Computed values

| Formula | Symmetry | System | Theory | Calculated bandgap energy [eV] | measured |
|---|---|---|---|---|---|
| Sn2Ge2AsS2Cl | #6 | - | DFT-r2SCAN | 0.5 | - |
| Al2RhIr | #123 | (110) slab, 8.4-Å-thick slab | optB88-vdW | 0.0 | - |
| CaMn2P2 | P-3m1 | (11-20) surface, 7.5 Å film | DFT-PBEsol | 0.0 | - |
| W2TaHf2C5 | #12 | - | DFT-PBEsol | 0.0 | - |
| AgCl | #186 | (10-10) slab, 10.9-Å-thick slab | HSE06@PBE | 2.8 | bulk AgCl (Fm-3m): band gap 3.25 eV (indirect) |
| ThSiO4 | #141 | (110) slab, 5.0-Å-thick slab | DFT-r2SCAN | 4.4 | - |
| Pb2HfTiO6 | I4/m | - | MS2 | 2.4 | - |
| Bi3SbPO4Cl | #1 | - | DFT-PBE | 1.0 | - |
| MoWSe2Te2 | #8 | - | rev-vdW-DF2 | 0.8 | - |
| YPb2VO6 | Amm2 | (010) surface, 9.3 Å film | DFT-PBEsol | 2.3 | - |
| Sn2Pb2Se5S | - | 2D slab | SCAN | 0.0 | - |
| MoW2S3Se3 | #8 | 2D slab, number of layers: 1 | rev-vdW-DF2 | 1.7 | - |